Computed values

When Rh2Co3CuNi2 intermetallic [Fmm2, No. 42] is calculated with DFT (PBE), the mean interatomic distance between copper and its 12 nearest neighbouring atoms is 2.575 Å. When Ni2Cu3Au3 [P2/m] is calculated with DFT-LDA, the mean interatomic distance between copper and its 12 nearest neighbouring atoms is 2.651 Å and the mean interatomic distance between gold and its 12 nearest neighbouring atoms is 2.657 Å.